Computed values

At the B3LYP-D4/C-PCM level, the third intermediate in the aqueous cleavage of the Ge-N bond of GeF3-NHGe(OH)3 (a cluster model of the oxidised surface of a nitride of Ge) by F⁻ (3 further explicit waters, etchant at 1 mol/L, associative path; at this point: adduct) shows a length of the Ge–N bond to the leaving group of 2.043 Å, a new-bond length d(Ge–O) of 1.873 Å and an angle θ between the newly formed bond and the bond to the leaving group (LG) of 87 °.